Calculated properties

CaPd2Si2 (P4/nmm) by DFT (r2SCAN) => shear modulus 38.6 GPa, Young's modulus 104 GPa, Poisson ratio 0.35, density 5.88 g/cm³, hydrostatic bulk modulus 113 GPa, universal anisotropy index 0.51
RbUI6 (C2/m, No. 12) by r²SCAN+rVV10 => mean electron mass 4.30 m_e